Calculated properties

| formula | symmetry | functional | remark | formation energy [eV per atom] |
|---|---|---|---|---|
| Ti3S3Se2Te | P3m1 | r2SCAN+rVV10 | doubtful: it includes the strain energy of another functional's geometry | -1.36 |